Computed values

According to HISS, Cs2PdTeSe (Pmc21) has a G_Hill of 6.42 GPa, an E_Hill of 17.73 GPa, a maximum phonon frequency at Γ (simulation cell) of 228.4 1/cm, a Poisson's ratio from the Hill-averaged bulk and shear moduli of 0.380, a polycrystalline longitudinal sound velocity of 2.470 km/s and a shear sound speed (polycrystalline) of 1.085 km/s. According to EAM (force field), FePt6 (Immm) has a G_Hill of 68.54 GPa, an E_Hill of 189.9 GPa, a maximum phonon frequency at Γ (simulation cell) of 203.2 1/cm, a Poisson's ratio from the Hill-averaged bulk and shear moduli of 0.385, a polycrystalline longitudinal sound velocity of 4.261 km/s and a shear sound speed (polycrystalline) of 1.842 km/s. At the SevenNet-0 (machine-learned potential) level, Hf3Ta3Ir10 (P2/m) shows a G_Hill of 26.82 GPa, an E_Hill of 77.88 GPa, a maximum phonon frequency at Γ (simulation cell) of 150.4 1/cm, a Hf3Ir5–Ta3Ir5 mixing energy (Pbam endmembers as reference) of 0.825 meV per atom, a Poisson's ratio from the Hill-averaged bulk and shear moduli of 0.452 and a polycrystalline longitudinal sound velocity of 3.975 km/s. According to PET-MAD-S 1.6 (machine-learned potential), NbMo5W (Pm) has a G_Hill of 88.21 GPa, an E_Hill of 226.9 GPa, a maximum phonon frequency at Γ (simulation cell) of 225.8 1/cm, a NbMo6–NbW6 mixing energy (R-3m endmembers as reference) of 8.751 meV per atom, a Poisson's ratio from the Hill-averaged bulk and shear moduli of 0.286 and a polycrystalline longitudinal sound velocity of 5.135 km/s. According to PET-OMat-S (machine-learned potential), CePdAl3 (I4mm) has a G_Hill of 41.81 GPa, an E_Hill of 107.9 GPa, an elastic constant C11 of 133.7 GPa, an elastic constant C12 of 49.86 GPa, an elastic constant C13 of 67.52 GPa and an elastic constant C33 of 139.6 GPa. At the SevenNet-0 (machine-learned potential) level, Ba6RuOsN6O (R3) shows a G_Hill of 13.25 GPa, an E_Hill of 35.24 GPa, a maximum phonon frequency at Γ (simulation cell) of 719.7 1/cm, a Ba6Os2N6O–Ba6Ru2N6O mixing energy (R-3 endmembers as reference) of -1.503 meV per atom, a Poisson's ratio from the Hill-averaged bulk and shear moduli of 0.330 and a polycrystalline longitudinal sound velocity of 2.954 km/s. According to DFT-r2SCAN, SiGe2 (C2221) has a G_Hill of 60.31 GPa, an E_Hill of 140.9 GPa, a Poisson's ratio from the Hill-averaged bulk and shear moduli of 0.168, an empirical Vickers hardness estimate of 9.107 GPa, a polycrystalline longitudinal sound velocity of 5.603 km/s and a shear sound speed (polycrystalline) of 3.540 km/s. According to PET-OMAD-S (machine-learned potential), In8GaBi2 (Immm) has a G_Hill of 7.16 GPa, an E_Hill of 20.30 GPa, a Poisson's ratio from the Hill-averaged bulk and shear moduli of 0.417, a polycrystalline longitudinal sound velocity of 2.524 km/s, a shear sound speed (polycrystalline) of 0.950 km/s and a ΘD (elastic) of 107.3 K. According to PET-OMat-S (machine-learned potential), TaNbNi (Fmmm) has a G_Hill of 64.11 GPa, an E_Hill of 173.2 GPa, a Poisson's ratio from the Hill-averaged bulk and shear moduli of 0.351, a polycrystalline longitudinal sound velocity of 4.884 km/s, a shear sound speed (polycrystalline) of 2.339 km/s and a ΘD (elastic) of 312.7 K. According to PET-OMAD-S+D3(BJ) (machine-learned potential), SrAl2S2Se2 (Cccm) has a G_Hill of 25.59 GPa, an E_Hill of 63.29 GPa, a maximum phonon frequency at Γ (simulation cell) of 481.5 1/cm, a Poisson's ratio from the Hill-averaged bulk and shear moduli of 0.237, a polycrystalline longitudinal sound velocity of 4.475 km/s and a shear sound speed (polycrystalline) of 2.629 km/s. At the EAM (force field) level, Au5Cu2 (C2/c) shows a G_Hill of 27.04 GPa, an E_Hill of 77.64 GPa, a Poisson's ratio from the Hill-averaged bulk and shear moduli of 0.435, a polycrystalline longitudinal sound velocity of 3.673 km/s, a shear sound speed (polycrystalline) of 1.242 km/s and a ΘD (elastic) of 170.3 K. At the MACE-MPA-0 (machine-learned potential) level, Hg3ZnS4 (Cm) shows a G_Hill of 17.59 GPa, an E_Hill of 47.39 GPa, a Poisson's ratio from the Hill-averaged bulk and shear moduli of 0.347, a polycrystalline longitudinal sound velocity of 3.386 km/s, a shear sound speed (polycrystalline) of 1.638 km/s and a ΘD (elastic) of 187.0 K. According to MACE-MPA-0 (machine-learned potential), Cs2Hg3Sn2S8 (P-1) (remark: doubtful: it relaxed to a cell whose proportions differ from the given one's by over 8%) has a G_Hill of 4.99 GPa, an E_Hill of 12.82 GPa, a Poisson's ratio from the Hill-averaged bulk and shear moduli of 0.284, a polycrystalline longitudinal sound velocity of 1.919 km/s, a shear sound speed (polycrystalline) of 1.054 km/s and a ΘD (elastic) of 108.5 K. According to PET-OMAD-S (machine-learned potential), Y4SnSiS2 (I-4m2) has a G_Hill of 42.90 GPa, an E_Hill of 108.1 GPa, a maximum phonon frequency at Γ (simulation cell) of 287.7 1/cm, an Y2SiS–Y2SnS mixing energy (I41/amd endmembers as reference) of 18.72 meV per atom, a Poisson's ratio from the Hill-averaged bulk and shear moduli of 0.260 and a polycrystalline longitudinal sound velocity of 5.157 km/s. According to SevenNet-l3i5 (machine-learned potential), Ca2Pd4InSn (P-3m1) has a G_Hill of 25.07 GPa, an E_Hill of 66.91 GPa, an elastic constant C11 of 122.2 GPa, an elastic constant C12 of 73.57 GPa, an elastic constant C13 of 41.60 GPa and an elastic constant C33 of 78.64 GPa. According to rigid-ion Morse (force field), Ca3Al2O6 (I4/mmm) has a G_Hill of 45.87 GPa, an E_Hill of 124.9 GPa, an elastic constant C11 of 197.1 GPa, an elastic constant C12 of 190.0 GPa, an elastic constant C13 of 80.43 GPa and an elastic constant C33 of 264.6 GPa. When Ca3Al2O6 (Pa-3) is measured, the Young's modulus is 145 GPa. At the DFT-HSE06 level, KBr (R3m) shows a G_Hill of 7.20 GPa, an E_Hill of 18.43 GPa, an elastic constant C11 of 21.73 GPa, an elastic constant C12 of 9.54 GPa, an elastic constant C13 of 8.58 GPa and an elastic constant C33 of 30.07 GPa. As measured, KBr (cubic, Fm-3m) has a Young's modulus of 26.9 GPa (single crystal). As measured, KBr (rocksalt, Fm-3m) has a shear modulus of 7.2 GPa. At the PET-OMat-S (machine-learned potential) level, LaIrAs2 (R-3m) shows a G_Hill of 49.82 GPa, an E_Hill of 130.6 GPa, an elastic constant C11 of 215.0 GPa, an elastic constant C12 of 89.33 GPa, an elastic constant C13 of 84.82 GPa and an elastic constant C33 of 125.8 GPa. According to DFT-PBEsol, BaSrZrTiO6 (F-43m) has a G_Hill of 101.2 GPa, an E_Hill of 254.2 GPa, a maximum phonon frequency at Γ (simulation cell) of 810.4 1/cm, a Poisson's ratio from the Hill-averaged bulk and shear moduli of 0.256, a polycrystalline longitudinal sound velocity of 7.304 km/s and a shear sound speed (polycrystalline) of 4.186 km/s. According to MACE-MPA-0 (machine-learned potential), Sr4CuAg3Zn2 (Cm) has a G_Hill of 12.74 GPa, an E_Hill of 31.70 GPa, a maximum phonon frequency at Γ (simulation cell) of 150.0 1/cm, a Sr2Cu2Zn–Sr2Ag2Zn mixing energy (Immm endmembers as reference) of 5.490 meV per atom, a Poisson's ratio from the Hill-averaged bulk and shear moduli of 0.244 and a polycrystalline longitudinal sound velocity of 2.666 km/s. At the PET-OMat-S (machine-learned potential) level, TaVIrCo2 (Cmmm) shows a G_Hill of 90.60 GPa, an E_Hill of 241.1 GPa, a maximum phonon frequency at Γ (simulation cell) of 335.4 1/cm, a Ta2IrCo2–V2IrCo2 mixing energy (P4/mbm endmembers as reference) of 23.01 meV per atom, a Poisson's ratio from the Hill-averaged bulk and shear moduli of 0.331 and a polycrystalline longitudinal sound velocity of 5.139 km/s. At the DFT-PBEsol level, Al3AsSb2 (P63mc) shows a G_Hill of 30.44 GPa, an E_Hill of 77.74 GPa, an elastic constant C11 of 102.1 GPa, an elastic constant C12 of 39.28 GPa and an elastic constant C13 of 29.67 GPa. At the PET-OMAD-S (machine-learned potential) level, Ba2NH (P-3m1) shows a G_Hill of 16.22 GPa, an E_Hill of 40.94 GPa, an elastic constant C11 of 59.53 GPa, an elastic constant C12 of 33.03 GPa, an elastic constant C13 of 11.64 GPa and an elastic constant C33 of 39.93 GPa. According to optB88-vdW, RbTlIn2I2Cl2 (P2/m) has a G_Hill of 6.13 GPa, an E_Hill of 16.42 GPa, a Poisson's ratio from the Hill-averaged bulk and shear moduli of 0.340, a polycrystalline longitudinal sound velocity of 2.412 km/s, a shear sound speed (polycrystalline) of 1.189 km/s and a ΘD (elastic) of 115.8 K. At the PET-OMat-S (machine-learned potential) level, Mg5CdGa2 (Amm2) shows a G_Hill of 15.54 GPa, an E_Hill of 41.58 GPa, a maximum phonon frequency at Γ (simulation cell) of 260.6 1/cm, a Poisson's ratio from the Hill-averaged bulk and shear moduli of 0.338, a polycrystalline longitudinal sound velocity of 4.141 km/s and a shear sound speed (polycrystalline) of 2.049 km/s. At the PET-OMat-S (machine-learned potential) level, RuCo3Cu (R3m) shows a G_Hill of 91.94 GPa, an E_Hill of 237.2 GPa, an elastic constant C11 of 355.6 GPa, an elastic constant C12 of 136.3 GPa, an elastic constant C13 of 95.97 GPa and an elastic constant C33 of 333.2 GPa. According to MACE-MPA-0+D3(BJ) (machine-learned potential), ZrICl (C2/m) has a G_Hill of 18.74 GPa, an E_Hill of 46.70 GPa and a Poisson's ratio from the Hill-averaged bulk and shear moduli of 0.246. At the EAM (force field) level, FePtNi (C2) shows a G_Hill of 47.86 GPa, an E_Hill of 132.6 GPa, a Poisson's ratio from the Hill-averaged bulk and shear moduli of 0.385, a polycrystalline longitudinal sound velocity of 4.227 km/s, a shear sound speed (polycrystalline) of 1.826 km/s and a ΘD (elastic) of 268.7 K. At the PET-OMAD-S (machine-learned potential) level, LaCuGa (P-62m) shows a G_Hill of 40.57 GPa, an E_Hill of 103.2 GPa, an elastic constant C11 of 123.3 GPa, an elastic constant C12 of 31.46 GPa, an elastic constant C13 of 58.44 GPa and an elastic constant C33 of 144.4 GPa. At the PET-MAD-S 1.6+D3(BJ) (machine-learned potential) level, In6GaAs3Sb4 (Cm) shows a G_Hill of 23.59 GPa, an E_Hill of 61.07 GPa, a Poisson's ratio from the Hill-averaged bulk and shear moduli of 0.294, an empirical Vickers hardness estimate of 3.562 GPa, a polycrystalline longitudinal sound velocity of 3.766 km/s and a shear sound speed (polycrystalline) of 2.033 km/s. According to DFT-r2SCAN, BaLaO2I (I4mm) has a G_Hill of 18.35 GPa, an E_Hill of 47.27 GPa, an elastic constant C11 of 92.60 GPa, an elastic constant C12 of 26.97 GPa, an elastic constant C13 of 18.80 GPa and an elastic constant C33 of 44.41 GPa. At the DFT-r2SCAN level, Sr2In3GaO8 (R-3m) shows a G_Hill of 31.43 GPa, an E_Hill of 87.38 GPa, a SrIn2O4–SrGa2O4 mixing energy (Fd-3m endmembers as reference) of 7.078 meV per atom, a Poisson's ratio from the Hill-averaged bulk and shear moduli of 0.390, a polycrystalline longitudinal sound velocity of 5.442 km/s and a shear sound speed (polycrystalline) of 2.310 km/s.